According to Tersoff (force field), 27H-SiC (-0.5% (0001) biaxial strain) has an energy relative to the unstrained cell of 0.920 meV/atom and a mean in-plane stress, positive in tension of -3.030 GPa.